PbAl2HfO6 (P-3m1), (11-20) surface, 7.0 Å film
functional: PBEsol
ionization potential (IP): 4.73 eV

rock-salt barium monoselenide(001) slab (Fm-3m), thickness t = 9.9 Å
functional: WC
ionization potential (IP): 4.29 eV
measured: BaSe (cubic, Fm-3m): ionisation energy 4.7 eV (298 K, photoelectric threshold)

Hg2GeO4 (Fddd), 2D sheet, 2L
functional: LDA
ionization potential (IP): 6.96 eV

InGaSSe (P3m1), 2D sheet, 3L
functional: LDA
ionization potential (IP): 5.87 eV